Simulation summary

* Y6AlBi2 in No. 189: r2SCAN+rVV10 aluminum site moment -0.09 μB
* Ag$_{2}$F$_{2}$HgS in Cmcm: HSE calculated minimum direct energy gap 2.51 eV, calculated band gap including spin-orbit coupling 2.18 eV, calculated lowest direct energy gap with spin–orbit effects 2.51 eV